Calculated properties

Compound; Space group; Functional; Mean distance from the Nb site to its 7 nearest neighbours [Å]
TiNbSiGe; Pm, no. 6; LDA; 2.640